## low-density amorphous InGaZnO₄ (5.53 g/cm³), O atom (bonded to 1 In, 1 Ga and 1 Zn; 2.96 Å from the defect) at an O vacancy holding one H (charge -1; as H on metal; the missing O was bonded to 1 Ga and 2 Zn; nearest metals Zn at 1.8 Å, Zn at 2.5 Å, Ga at 2.7 Å, Zn at 3.4 Å and Ga at 3.8 Å)
DFT (r2SCAN) results
remark: not checked against measurements; a learned potential made the glass; metals trap two of the electrons, and in HSE06 such forms are almost never as stable as charge +1; without the cell's charged background, about 0.2 eV higher per unit of positive charge; with the core hole its sign may differ
initial-state O 1s core-level binding energy shift relative to the O average in the defect-free film: -0.32 eV
initial-state oxygen 1s core-electron binding energy minus that of the same atom without the defect: 0.15 eV

## amorphous Ga2O3, O atom (bonded to 3 Ga; 3.12 Å from the defect) at an O vacancy holding one H (charge +1; as H on metal; the missing O was bonded to 3 Ga; nearest metals Ga at 1.8 Å, Ga at 2.0 Å, Ga at 2.9 Å, Ga at 3.0 Å and Ga at 3.4 Å)
DFT (r2SCAN) results
remark: not checked against measurements; a learned potential made the glass; without the cell's charged background, about 0.2 eV higher per unit of positive charge; with the core hole its sign may differ
initial-state O 1s core-level binding energy shift relative to the O average in the defect-free film: 0.90 eV
initial-state oxygen 1s core-electron binding energy minus that of the same atom without the defect: 0.26 eV

## a-In–Ga–Zn–O with cation ratio In:Ga:Zn = 3:1:1, O atom (of a hydroxyl; neighbours Zn at 1.99 Å (which has 4 O), In at 2.13 Å (5 O), Zn at 2.41 Å (5 O); H at 1.000 Å; 1.0 Å from the defect) at interstitial H (charge +1; as a hydroxyl; nearest metals Zn at 2.4 Å, Zn at 2.4 Å, In at 2.6 Å, Zn at 2.8 Å and Zn at 2.9 Å)
DFT (r2SCAN) results
remark: not checked against measurements; a learned potential made the glass; without the cell's charged background, about 0.2 eV higher per unit of positive charge; with the core hole its sign may differ
initial-state O 1s core-level binding energy shift relative to the O average in the defect-free film: 0.86 eV
initial-state oxygen 1s core-electron binding energy minus that of the same atom without the defect: 0.94 eV

## a-In–Ga–Zn–O with cation ratio In:Ga:Zn = 2:3:1, O atom (bonded to 3 In; 3.72 Å from the defect) at interstitial H (charge -1; as a hydroxyl; nearest metals Zn at 2.4 Å, In at 2.5 Å, In at 2.5 Å, In at 2.6 Å and In at 2.9 Å)
DFT (r2SCAN) results
remark: not checked against measurements; a learned potential made the glass; metals trap two of the electrons, and in HSE06 such forms are almost never as stable as charge +1; includes a lasting rearrangement of the glass; without the cell's charged background, about 0.2 eV higher per unit of positive charge; with the core hole its sign may differ
initial-state O 1s core-level binding energy shift relative to the O average in the defect-free film: -0.60 eV
initial-state oxygen 1s core-electron binding energy minus that of the same atom without the defect: -0.22 eV

## amorphous Ga-Zn oxide (Ga:Zn = 5:1), O atom (bonded to 3 Ga; 3.39 Å from the defect) (the lower in shift of 2 such) at an O vacancy (charge +2; the missing O was bonded to 2 Ga and 1 Zn; nearest metals Ga at 2.0 Å, Zn at 2.4 Å, Ga at 2.9 Å, Ga at 3.0 Å and Ga at 3.1 Å)
DFT (r2SCAN) results
remark: not checked against measurements; a learned potential made the glass; includes a lasting rearrangement of the glass; without the cell's charged background, about 0.2 eV higher per unit of positive charge; with the core hole its sign may differ
initial-state O 1s core-level binding energy shift relative to the O average in the defect-free film: 0.40 eV
initial-state oxygen 1s core-electron binding energy minus that of the same atom without the defect: -0.03 eV

## a-In–Ga–Zn–O with cation ratio In:Ga:Zn = 3:1:2, O atom (bonded to 3 In and 1 Zn; 2.80 Å from the defect) at an O vacancy holding one H (charge +1; as H on metal; the missing O was bonded to 1 In and 3 Zn; nearest metals Zn at 2.0 Å, In at 2.1 Å, Zn at 2.4 Å, Zn at 2.5 Å and Zn at 3.4 Å)
DFT (r2SCAN) results
remark: not checked against measurements; a learned potential made the glass; without the cell's charged background, about 0.2 eV higher per unit of positive charge; with the core hole its sign may differ
initial-state O 1s core-level binding energy shift relative to the O average in the defect-free film: -0.13 eV
initial-state oxygen 1s core-electron binding energy minus that of the same atom without the defect: 0.17 eV

## amorphous indium-gallium oxide (2:1 In:Ga), O atom (neighbours Ga at 1.84 Å (which has 4 O), In at 2.13 Å (5 O), In at 2.23 Å (5 O); 2.42 Å from the defect) at interstitial H (charge -1; as H on metal; nearest metals In at 1.9 Å, In at 2.0 Å, In at 2.4 Å, Ga at 2.7 Å and Ga at 3.2 Å)
DFT (r2SCAN) results
remark: not checked against measurements; a learned potential made the glass; usually not the lowest form at this charge; without the cell's charged background, about 0.2 eV higher per unit of positive charge; with the core hole its sign may differ
initial-state O 1s core-level binding energy shift relative to the O average in the defect-free film: -0.84 eV
initial-state oxygen 1s core-electron binding energy minus that of the same atom without the defect: -0.71 eV

## a-In–Ga–Zn–O with cation ratio In:Ga:Zn = 1:1:4, O atom (bonded to 2 In and 2 Zn; 2.88 Å from the defect) at an O vacancy (charge 0; the missing O was bonded to 1 In, 1 Ga and 1 Zn; nearest metals In at 1.1 Å, Zn at 1.8 Å, Ga at 2.9 Å, Zn at 3.1 Å and Zn at 3.3 Å)
DFT (r2SCAN) results
remark: not checked against measurements; a learned potential made the glass; with the core hole its sign may differ
initial-state O 1s core-level binding energy shift relative to the O average in the defect-free film: 0.28 eV
initial-state oxygen 1s core-electron binding energy minus that of the same atom without the defect: -0.04 eV

## a-In–Ga–Zn–O with cation ratio In:Ga:Zn = 2:1:1, O atom (of a hydroxyl; neighbours Zn at 2.06 Å (which has 5 O), Ga at 2.08 Å (5 O), In at 2.12 Å (6 O); H at 0.997 Å; 1.0 Å from the defect) at interstitial H (charge +1; as a hydroxyl; nearest metals Zn at 2.5 Å, Ga at 2.5 Å, In at 2.6 Å, Ga at 2.7 Å and In at 2.8 Å)
DFT (r2SCAN) results
remark: not checked against measurements; a learned potential made the glass; without the cell's charged background, about 0.2 eV higher per unit of positive charge; with the core hole its sign may differ
initial-state O 1s core-level binding energy shift relative to the O average in the defect-free film: 0.83 eV
initial-state oxygen 1s core-electron binding energy minus that of the same atom without the defect: 1.36 eV

## a-In–Ga–Zn–O with cation ratio In:Ga:Zn = 3:2:1, O atom (bonded to 2 In and 1 Ga; 2.84 Å from the defect) at interstitial H (charge -1; as H on metal; nearest metals Ga at 1.6 Å, In at 2.5 Å, In at 2.7 Å, Ga at 3.2 Å and Ga at 3.3 Å)
DFT (r2SCAN) results
remark: not checked against measurements; a learned potential made the glass; usually not the lowest form at this charge; includes a lasting rearrangement of the glass; without the cell's charged background, about 0.2 eV higher per unit of positive charge; with the core hole its sign may differ
initial-state O 1s core-level binding energy shift relative to the O average in the defect-free film: 0.06 eV
initial-state oxygen 1s core-electron binding energy minus that of the same atom without the defect: -0.16 eV

## a-In–Ga–Zn–O with cation ratio In:Ga:Zn = 4:2:3, O atom (bonded to 1 In, 1 Ga and 1 Zn; to 2 In, 1 Ga and 1 Zn without the defect; 3.17 Å from the defect) at an O vacancy (charge +2; the missing O was bonded to 2 In and 1 Zn; nearest metals Zn at 2.0 Å, In at 2.4 Å, In at 2.6 Å, In at 3.1 Å and Zn at 3.1 Å)
DFT (r2SCAN) results
remark: not checked against measurements; a learned potential made the glass; without the cell's charged background, about 0.2 eV higher per unit of positive charge; with the core hole its sign may differ
initial-state O 1s core-level binding energy shift relative to the O average in the defect-free film: 0.85 eV
initial-state oxygen 1s core-electron binding energy minus that of the same atom without the defect: 0.18 eV

## amorphous indium-gallium oxide (1:5 In:Ga), O atom (bonded to 1 In and 3 Ga; 3.40 Å from the defect) at interstitial H (charge -1; as H on metal; nearest metals Ga at 1.7 Å, In at 2.0 Å, Ga at 3.1 Å, Ga at 3.2 Å and Ga at 3.2 Å)
DFT (r2SCAN) results
remark: not checked against measurements; a learned potential made the glass; usually not the lowest form at this charge; includes a lasting rearrangement of the glass; without the cell's charged background, about 0.2 eV higher per unit of positive charge; with the core hole its sign may differ
initial-state O 1s core-level binding energy shift relative to the O average in the defect-free film: -0.69 eV
initial-state oxygen 1s core-electron binding energy minus that of the same atom without the defect: -0.34 eV

## amorphous indium-zinc oxide (1:3 In:Zn), O atom (bonded to 2 In and 2 Zn; 2.53 Å from the defect) at an O vacancy holding one H (charge -1; as H on metal; the missing O was bonded to 3 In and 1 Zn; nearest metals In at 1.7 Å, Zn at 2.0 Å, Zn at 2.2 Å, Zn at 2.7 Å and Zn at 3.0 Å)
DFT (r2SCAN) results
remark: not checked against measurements; a learned potential made the glass; it may ionize in a larger cell; metals trap two of the electrons, and in HSE06 such forms are almost never as stable as charge +1; without the cell's charged background, about 0.2 eV higher per unit of positive charge; with the core hole its sign may differ
initial-state O 1s core-level binding energy shift relative to the O average in the defect-free film: 0.03 eV
initial-state oxygen 1s core-electron binding energy minus that of the same atom without the defect: -0.42 eV

## a-In–Ga–Zn–O with cation ratio In:Ga:Zn = 2:1:2, O atom (bonded to 3 In; 3.44 Å from the defect) at interstitial H (charge +1; as a hydroxyl; nearest metals In at 2.5 Å, Zn at 2.7 Å, In at 2.8 Å, Ga at 2.9 Å and In at 3.1 Å)
DFT (r2SCAN) results
remark: not checked against measurements; a learned potential made the glass; without the cell's charged background, about 0.2 eV higher per unit of positive charge; with the core hole its sign may differ
initial-state O 1s core-level binding energy shift relative to the O average in the defect-free film: -0.29 eV
initial-state oxygen 1s core-electron binding energy minus that of the same atom without the defect: 0.01 eV

## amorphous In-Ga-Zn oxide (In:Ga:Zn = 1:1:2), O atom (bonded to 2 In and 2 Zn; 3.00 Å from the defect) at an O vacancy holding two H (charge +2; as one H on metal and a hydroxyl; the missing O was bonded to 1 In, 1 Ga and 2 Zn; nearest metals In at 2.0 Å, Zn at 2.2 Å, Zn at 2.4 Å, Ga at 2.6 Å and Zn at 3.5 Å)
DFT (r2SCAN) results
remark: not checked against measurements; a learned potential made the glass; includes a lasting rearrangement of the glass; without the cell's charged background, about 0.2 eV higher per unit of positive charge; with the core hole its sign may differ
initial-state O 1s core-level binding energy shift relative to the O average in the defect-free film: 0.49 eV
initial-state oxygen 1s core-electron binding energy minus that of the same atom without the defect: -0.01 eV

## amorphous In-Ga-Zn oxide (In:Ga:Zn = 1:3:6), O atom (bonded to 1 In, 1 Ga and 1 Zn; 3.46 Å from the defect) at an O vacancy holding two H (charge 0; as two H on metals; the missing O was bonded to 1 In, 1 Ga and 1 Zn; nearest metals Ga at 2.2 Å, Zn at 2.2 Å, In at 2.3 Å, Zn at 3.3 Å and Zn at 3.5 Å)
DFT (r2SCAN) results
remark: not checked against measurements; a learned potential made the glass; with the core hole its sign may differ
initial-state O 1s core-level binding energy shift relative to the O average in the defect-free film: -0.28 eV
initial-state oxygen 1s core-electron binding energy minus that of the same atom without the defect: -0.03 eV